Task: estimate the GFN1-xTB (tight binding) result for an O substitutional on N (O(N)) (site 1 of 2) in trigonal B₃N₂P (#156) (25% O doping).
Answer: density of states within about 0.4 eV of the Fermi level 0.082 states/eV per atom

Q: What does r2SCAN+SOC give for a neutral Se monovacancy (V(Se)) (next to 3 W) in a sheet of NbW₂S₃Se₃ (27-atom supercell)?
A: The density of states within about 0.4 eV of the Fermi level is 0.315 states/eV per atom.